{"formula": "nitrogen substituting for oxygen in amorphous InGaZnO₄ with a low density of 5.53 g/cm³", "case": "EF = E_CBM, μ referenced to ½N₂ and ½O₂", "xc": "r2SCAN", "remark": "a learned potential made the glass; not checked against measurements, and a related check on crystals missed; a single hole may be bound too weakly", "site-to-site standard deviation of the formation energy in charge state 0 [eV]": 0.17}